First-principles data

layered antiperovskite I2Na4O (100), 6.9 Å thick film
functional: DFT (PBEsol)
surface energy per unit area: 0.29 J/m2

chalcopyrite CuInS2 in I-42d, Ga substituting for Cu, 1 in 8
functional: DFT (r2SCAN)
unit-cell parameter a: 5.596 angstrom
lattice constant c: 11.15 angstrom
mean dopant–neighbour distance over the 4 closest atoms: 2.340 angstrom
relative change in volume per atom: 2.886 %

BiLi2SbTe4 in P2/m, No. 10, neutral Sb on the Bi site (SbBi), 32 atoms/cell
functional: DFT (r2SCAN)
average outward displacement of the defect's nearest neighbors: -0.052 angstrom
max. displacement of host atoms: 0.058 angstrom

cubic perovskite O3RbU, Rb-site Cs (CsRb), 1 in every 8 substituted
functional: Hartree-Fock
cell spin magnetic moment: 8 Bohr magnetons
highest spin magnetic moment among all atomic sites: 0.908 Bohr magnetons

Ge2MgO7Sn in C2, No. 5
functional: DFT (r2SCAN)
ΔHf: -2.04 eV/atom

RuTi3Zn2, (101) surface slab, ~9 Å slab cut parallel to {310} of the cubic parent structure, with Nb occupying the outermost Ti sites
functional: DFT (r2SCAN)
density of states within about 0.2 eV of the Fermi energy: 0.635 states/eV per atom
spin polarization near the Fermi level: -11.86 %
highest spin magnetic moment among all atomic sites: 1.201 Bohr magnetons

Sc4Ir3 in R-3m, La substituting for Sc (7-fold site), 1 in 16
functional: DFT (r2SCAN)
substitution energy E_sub: 1.24 eV

KNa2Ag3P2 in R-3m, Pb substituting for Ag, 1 in 12
functional: DFT (LDA)
calculated E_gap (HOMO-LUMO): 0.000 eV

AsIn3S2 in Immm, No. 71
functional: DFT (PBEsol)
density of states within about 0.4 eV of the Fermi energy: 0.261 states/eV per atom

Mo2SSeTe2 in Cm, sheet, 3 layers
functional: r2SCAN+D3(BJ)
mh* (harmonic average over directions): 1.700 m_0

In2PdPt2Ti3Zn in Amm2, No. 38, neutral C interstitial (C_i), 27 atoms/cell
functional: DFT (r2SCAN)
max. displacement of host atoms: 0.274 angstrom

Ba3MnGe2O8 in P-3m1, neutral Ba vacancy (23-fold site), 28-atom cell
functional: DFT (PBEsol)
cell spin magnetic moment: 8 Bohr magnetons
highest spin magnetic moment among all atomic sites: 3.423 Bohr magnetons

PtRhSi2Y in I-4m2, No. 119, neutral Si on the Rh site (SiRh), 25 atoms/cell
functional: hybrid DFT (HSE06)
density of states within about 0.4 eV of the Fermi energy: 0.354 states/eV per atom

As4In6NP in C2, No. 5, neutral In monovacancy (VIn) (site 2 of 3), supercell size: 36 atoms, reference: pure elements
functional: PET-OMAD-S (machine-learned potential)
formation energy: 3.13 eV

CuAl2-type FeSn2, Fe-site Re (ReFe), 1 in every 8 substituted
functional: PET-OMat-S (machine-learned potential)
remark: not the ground state
substitution energy E_sub: 0.65 eV

NbSe in P-6m2
functional: WC
density of states within about 0.4 eV of the Fermi energy: 0.697 states/eV per atom